compound & symmetry & case & theory & volume [Å³/atom] \\
\hline
Rb₂SeCl₄IBr & #107 & biaxial ε_∥ = +1.2%, (110) plane & SCAN+rVV10 & 30.7 \\
InB2P3 & P3m1 & - & HISS & 15.7 \\